Within r2SCAN + SOC, CdGa₄As₄Se (R3m, No. 160) is found to have a valence-band spin splitting of 0.00 meV and a SOC-induced conduction-band spin splitting of 0.00 meV. Within r2SCAN + SOC, NaBiWMoO₈ (I4̄, No. 82) is found to have a valence-band spin splitting of 53 meV and a SOC-induced conduction-band spin splitting of 160 meV. Li2PbSiS4 (I-42m) was studied in r2SCAN + SOC, where its valence-band spin splitting equals 1 meV and its SOC-induced conduction-band spin splitting equals 1500 meV. Within r2SCAN + SOC, stannite copper magnesium tin sulfide is found to have a valence-band spin splitting of 1 meV, a linear-in-k valence-band spin-splitting parameter of 0.10 eV Å, a SOC-induced conduction-band spin splitting of 0.00 meV and a conduction band spin splitting parameter αc of 0.11 eV Å. lanthanum cobalt oxide (LaCoO₃) (C2/c, No. 15) was studied in r2SCAN + SOC, where its valence-band spin splitting equals 0.00 meV, its linear-in-k valence-band spin-splitting parameter equals 0.00 eV Å, its SOC-induced conduction-band spin splitting equals 0.00 meV and its conduction band spin splitting parameter αc equals 0.00 eV Å. Within r2SCAN + SOC, CaSO3 (P21/c) is found to have a valence-band spin splitting of 0.00 meV, a linear-in-k valence-band spin-splitting parameter of 0.00 eV Å, a SOC-induced conduction-band spin splitting of 0.00 meV and a conduction band spin splitting parameter αc of 0.00 eV Å. Within r2SCAN + SOC, TlHF2 (I4/mcm) is found to have a valence-band spin splitting of 0.00 meV, a linear-in-k valence-band spin-splitting parameter of 0.00 eV Å, a SOC-induced conduction-band spin splitting of 0.00 meV and a conduction band spin splitting parameter αc of 0.00 eV Å. KNa₂Tl₃Br₆ (C2/m, No. 12) was studied in r2SCAN + SOC, where its valence-band spin splitting equals 0.00 meV, its linear-in-k valence-band spin-splitting parameter equals 0.00 eV Å, its SOC-induced conduction-band spin splitting equals 0.00 meV and its conduction band spin splitting parameter αc equals 0.00 eV Å. P₂Te₃O₁₁ (P2₁/c, No. 14) was studied in r2SCAN + SOC, where its valence-band spin splitting equals 0.00 meV, its linear-in-k valence-band spin-splitting parameter equals 0.00 eV Å, its SOC-induced conduction-band spin splitting equals 0.00 meV and its conduction band spin splitting parameter αc equals 0.00 eV Å. Y₆O₅F₈ (P1, No. 1) was studied in r2SCAN + SOC, where its valence-band spin splitting equals 0.00 meV and its SOC-induced conduction-band spin splitting equals 0.00 meV. Nb₂S₂IBr (Imm2, No. 44) was studied in r2SCAN + SOC, where its valence-band spin splitting equals 0.00 meV, its SOC-induced conduction-band spin splitting equals 10 meV and its conduction band spin splitting parameter αc equals 0.07 eV Å. Within r2SCAN + SOC, TlGeAsO6 (P312) is found to have a valence-band spin splitting of 10 meV and a SOC-induced conduction-band spin splitting of 0.00 meV. C2H3KN8O2 (P-1) was studied in r2SCAN + SOC, where its valence-band spin splitting equals 0.00 meV, its linear-in-k valence-band spin-splitting parameter equals 0.00 eV Å, its SOC-induced conduction-band spin splitting equals 0.00 meV and its conduction band spin splitting parameter αc equals 0.00 eV Å. Within r2SCAN + SOC, InAlN₂ (Pna2₁, No. 33) is found to have a valence-band spin splitting of 3 meV, a linear-in-k valence-band spin-splitting parameter of 0.09 eV Å and a SOC-induced conduction-band spin splitting of 0.00 meV. C₅H₃Ag₂N₃O₅ (P2₁/c, No. 14) was studied in r2SCAN + SOC, where its valence-band spin splitting equals 0.00 meV, its linear-in-k valence-band spin-splitting parameter equals 0.00 eV Å, its SOC-induced conduction-band spin splitting equals 0.00 meV and its conduction band spin splitting parameter αc equals 0.00 eV Å. Bi2ScGaO6 (P21/c) was studied in r2SCAN + SOC, where its valence-band spin splitting equals 0.00 meV, its linear-in-k valence-band spin-splitting parameter equals 0.00 eV Å, its SOC-induced conduction-band spin splitting equals 0.00 meV and its conduction band spin splitting parameter αc equals 0.00 eV Å. TeOF₂ (P2₁, No. 4) was studied in r2SCAN + SOC, where its valence-band spin splitting equals 6 meV, its linear-in-k valence-band spin-splitting parameter equals 0.07 eV Å, its SOC-induced conduction-band spin splitting equals 90 meV and its conduction band spin splitting parameter αc equals 0.38 eV Å. Within r2SCAN + SOC, RbCdAuS₂ (Pcca, No. 54) is found to have a valence-band spin splitting of 0.00 meV, a linear-in-k valence-band spin-splitting parameter of 0.00 eV Å, a SOC-induced conduction-band spin splitting of 0.00 meV and a conduction band spin splitting parameter αc of 0.00 eV Å. Within r2SCAN + SOC, Ba₃MgH₈ (P6₃mc, No. 186) is found to have a valence-band spin splitting of 0.00 meV and a SOC-induced conduction-band spin splitting of 0.00 meV. RbSi2O4(OH) (Pna21) was studied in r2SCAN + SOC, where its valence-band spin splitting equals 1 meV and its SOC-induced conduction-band spin splitting equals 0.00 meV. marcasite FeTe2 (Pnnm) was studied in r2SCAN + SOC, where its valence-band spin splitting equals 0.00 meV, its linear-in-k valence-band spin-splitting parameter equals 0.00 eV Å, its SOC-induced conduction-band spin splitting equals 0.00 meV and its conduction band spin splitting parameter αc equals 0.00 eV Å. Cs₄PdP₂S₈ (P1̄, No. 2) was studied in r2SCAN + SOC, where its valence-band spin splitting equals 0.00 meV, its linear-in-k valence-band spin-splitting parameter equals 0.00 eV Å, its SOC-induced conduction-band spin splitting equals 0.00 meV and its conduction band spin splitting parameter αc equals 0.00 eV Å. potassium wolframate (K₂WO₄) (C2/m, No. 12) was studied in r2SCAN + SOC, where its valence-band spin splitting equals 0.00 meV, its linear-in-k valence-band spin-splitting parameter equals 0.00 eV Å, its SOC-induced conduction-band spin splitting equals 0.00 meV and its conduction band spin splitting parameter αc equals 0.00 eV Å. Within r2SCAN + SOC, RbGaHfBr₆ (P3̄1c, No. 163) is found to have a valence-band spin splitting of 0.00 meV, a linear-in-k valence-band spin-splitting parameter of 0.00 eV Å, a SOC-induced conduction-band spin splitting of 0.00 meV and a conduction band spin splitting parameter αc of 0.00 eV Å. Within r2SCAN + SOC, CdZrCl₆ (P3̄1m, No. 162) is found to have a valence-band spin splitting of 0.00 meV, a linear-in-k valence-band spin-splitting parameter of 0.00 eV Å, a SOC-induced conduction-band spin splitting of 0.00 meV and a conduction band spin splitting parameter αc of 0.00 eV Å. Within r2SCAN + SOC, Bi(SeO₃)Cl (Pnma, No. 62) is found to have a valence-band spin splitting of 0.00 meV, a linear-in-k valence-band spin-splitting parameter of 0.00 eV Å, a SOC-induced conduction-band spin splitting of 0.00 meV and a conduction band spin splitting parameter αc of 0.00 eV Å. Pb2HgO2IBr (Cm) was studied in r2SCAN + SOC, where its valence-band spin splitting equals 140 meV, its linear-in-k valence-band spin-splitting parameter equals 0.84 eV Å and its SOC-induced conduction-band spin splitting equals 27 meV. AgIn₄AlTe₈ (P4̄2m, No. 111) was studied in r2SCAN + SOC, where its valence-band spin splitting equals 0.00 meV, its linear-in-k valence-band spin-splitting parameter equals 0.24 eV Å, its SOC-induced conduction-band spin splitting equals 0.00 meV and its conduction band spin splitting parameter αc equals 0.16 eV Å. Sr₄MgRe₂O₁₂ (R3̄m, No. 166) was studied in r2SCAN + SOC, where its valence-band spin splitting equals 0.00 meV, its linear-in-k valence-band spin-splitting parameter equals 0.00 eV Å, its SOC-induced conduction-band spin splitting equals 0.00 meV and its conduction band spin splitting parameter αc equals 0.00 eV Å. C₁₂H₁₄Cl₂N₂ (Pnnm, No. 58) was studied in r2SCAN + SOC, where its valence-band spin splitting equals 0.00 meV, its linear-in-k valence-band spin-splitting parameter equals 0.00 eV Å, its SOC-induced conduction-band spin splitting equals 0.00 meV and its conduction band spin splitting parameter αc equals 0.00 eV Å. Within r2SCAN + SOC, La2PdO4 (P4/ncc) is found to have a valence-band spin splitting of 0.00 meV, a linear-in-k valence-band spin-splitting parameter of 0.00 eV Å, a SOC-induced conduction-band spin splitting of 0.00 meV and a conduction band spin splitting parameter αc of 0.00 eV Å. Within r2SCAN + SOC, Na₄YSc₃Se₈ (R3̄m, No. 166) is found to have a valence-band spin splitting of 0.00 meV, a linear-in-k valence-band spin-splitting parameter of 0.00 eV Å, a SOC-induced conduction-band spin splitting of 0.00 meV and a conduction band spin splitting parameter αc of 0.00 eV Å.